formula, space group, system, functional, remark, valence band maximum below the vacuum level [eV]
orthorhombic AgNa4Cl5 (100), Immm, 6.0 Å thin film, PBE+D3(BJ), -, 4.98
tetragonal ordered Ga0.8Al0.2As (100), I-4, 9.0 Å thin film, DFT-PBEsol, -, 4.88
orthorhombic In3PAsSb (100), Imm2, 8.7 Å thin film, revPBE+D3(BJ), -, 4.49
monoclinic ordered AlP0.5As0.25Sb0.25 (010), Cm, 6.1 Å thin film, PBE+D3(BJ), -, 5.07
Bi3ScS2Se2Te2, -, two-dimensional (2D) nanosheet, DFT-PBEsol, doubtful, 6.03
rhombohedral Sb2SSeTe, R3m, "two-dimensional (2D) nanosheet, thickness of 3 layers", PBE+D3(BJ), doubtful, 4.75
Mg2ZnO3, C2/m, "(100) surface, 19.2 Å film", HSE06@PBE, -, 6.57
monoclinic ordered In0.5Ga0.25Al0.25N (010), Cm, 6.7 Å thin film, BLYP, -, 5.19
rutile zinc fluoride (110), P42/mnm, 10.0 Å thin film, WC, -, 8.25
MgZnSe2, P3m1, "(11-20) surface, 6.1 Å film", HSE06@PBE, -, 6.61
AlGaP2, P3m1, "(11-20) surface, 7.8 Å film", DFT (LDA), -, 5.88
trigonal Cd3SeTe2 (11-20), P3m1, 6.7 Å thin film, PW91, -, 5.32
diamond cubic tin (110), -, "d_slab = 11.7 Å, hydrogen termination", PBEsol+D3(BJ), -, 4.37
BiSbTe3, R3m, "sheet, 1 layer", PBE+D3(BJ), doubtful, 5.10
trigonal boron arsenide, P3m1, "two-dimensional (2D) nanosheet, thickness of 2 layers", DFT (LDA), doubtful, 4.98
Bi5SbSe9, -, two-dimensional (2D) nanosheet, r2SCAN+D4, doubtful, 5.93